Q: What does HSE06 + SOC give for gamma-manganese tetraphosphide?
A: The undoped conductivity over relaxation time (900 K) is 0.00026 ×10¹⁸ per Ω m s.

Task: estimate the r2SCAN+U result for BaSr2Mn2Si4O14 in C2 (remark: without LO-TO splitting).
Answer: highest zone-center phonon 1031 cm-1

Task: estimate the r2SCAN+rVV10 result for Hg2CdSeS2 in Cmc21 (remark: may be too low, without LO-TO splitting).
Answer: highest phonon frequency 285 cm-1

Task: estimate the r²SCAN result for γ-molybdenum monocarbide in P6̄m2, No. 187 (T/K = 600) (remark: metallic, and in good metals electrons carry most of the heat; by r2SCAN, their part is 87 W/(m K) at 300 K; the lattice part leaves out scattering by electrons, so may be too high).
Answer: lattice thermal conductivity 100 W/(m K), isotopically pure lattice thermal conductivity 160 W/(m K), lattice thermal conductivity in 100 nm grains 46 W/(m K), lattice thermal diffusivity 29 mm²/s, isochoric heat capacity 3.62 MJ/(m³ K) and heat capacity weighted anharmonic linewidth percent of frequency 0.33